[harmonic transition-state theory on rev-vdW-DF2] SiF2CH3* fragmentation step giving CH3* + SiF2* on an Ru(0001) slab (remark: this method missed its lab check on barriers): log10 of the forward rate coefficient in s⁻¹ at 200 °C = 9.5, log10 of the forward rate coefficient in s⁻¹ at 300 °C = 10.0, log10 of the forward rate coefficient in s⁻¹ at 400 °C = 10.3, common logarithm of the rate constant of the back reaction in s⁻¹ per site, at 300 °C and unit coverages = 6.5
[harmonic transition-state theory on optB88-vdW//rev-vdW-DF2] *AlH3Cl → *AlH3 + *Cl on the Al/Rh-terminated RhAl(110) facet (remark: the same calculation in rev-vdW-DF2 missed its lab check on barriers): log10 of the forward rate coefficient in s⁻¹ at 200 °C = 6.9, log10 of the forward rate coefficient in s⁻¹ at 300 °C = 8.0, log10 of the forward rate coefficient in s⁻¹ at 400 °C = 8.7, common logarithm of the rate constant of the back reaction in s⁻¹ per site, at 300 °C and unit coverages = 9.8